Calculated properties

| formula | case | functional | remark | aluminum partial atomic charge (IAO scheme, ground state) [e] |
|---|---|---|---|---|
| Al2O3/Ge(001) | Al atom (bonded to 5 O at 1.79 to 1.98 Å; 3.4 Å from the defect's centre; 2.9 Å into the amorphous Al2O3 from the interface) at a Ge dangling bond (backed by three Ge) (charge +1; 0.3 Å into the Ge from the interface) in a stack | hybrid DFT (HSE06) | one small model of the interface; includes a wider rearrangement of the stack | 1.35 |
| amorphous HfO2 on an amorphous Al2O3 substrate | Al atom (bonded to 5 O at 1.81 to 2.00 Å; 2.7 Å from the defect's centre; 0.2 Å into the amorphous Al2O3 from the interface) at an O vacancy (charge +2; 0.5 Å into the amorphous HfO2 from the interface) in a stack | hybrid DFT (HSE06) | one small model of the interface; includes a wider rearrangement of the stack; atoms move off their sites | 1.29 |
| a-Al2O3/β-Ga2O3(-201) | Al atom (bonded to 5 O at 1.76 to 2.04 Å; 3.2 Å from the defect's centre; 3.8 Å into the amorphous Al2O3 from the interface) at an O vacancy (charge +2; 1.9 Å into the amorphous Al2O3 from the interface) in a stack | hybrid DFT (HSE06) | one small model of the interface; the glass has partly ordered | 1.35 |
| amorphous Al2O3 on an amorphous In3GaZn2O8 substrate | Al atom (bonded to 3 O at 1.81 to 1.84 Å and 1 Al at 2.77 Å; 1.5 Å from the defect's centre; 2.0 Å into the amorphous Al2O3 from the interface) at an O vacancy (charge 0; 2.1 Å into the amorphous Al2O3 from the interface) in a stack | hybrid DFT (HSE06) | one small model of the interface | 0.90 |
| amorphous Al2O3 on amorphous InGaZn4O7 | Al atom (bonded to 5 O at 1.80 to 1.98 Å; 2.0 Å from the defect's centre; at the interface) at an O vacancy (charge +2; 0.1 Å into the amorphous Al2O3 from the interface) in a stack | hybrid DFT (HSE06) | one small model of the interface; includes a wider rearrangement of the stack | 1.24 |
| Al2O3/GaN(0001) | Al atom (bonded to 1 H at 1.66 Å and 5 O at 1.80 to 2.01 Å; bonded to the added H; 3.6 Å into the amorphous Al2O3 from the interface at the N face (000-1) of GaN) at interstitial H (charge -1; 3.2 Å into the amorphous Al2O3 from the interface at the N face (000-1) of GaN) in a stack | hybrid DFT (HSE06) | one small model of the interface; the glass has partly ordered; includes a wider rearrangement of the stack | 1.18 |